First-principles data

At the LAK on r²SCAN geometries level, a Ga atom (bonded to 4 O; 2.00 Å from the defect) at an O vacancy (charge +2; the missing O was bonded to 1 In, 1 Ga and 1 Zn; nearest metals Ga at 2.0 Å, Zn at 2.1 Å, In at 2.3 Å, Ga at 2.6 Å and Ga at 3.3 Å) in low-density amorphous InGaZnO₄ (5.53 g/cm³) (remark: such values missed their lab check; a learned potential made the glass; includes a lasting rearrangement of the glass) shows a ⁷¹Ga NMR quadrupolar coupling parameter C_Q of -14.8 MHz.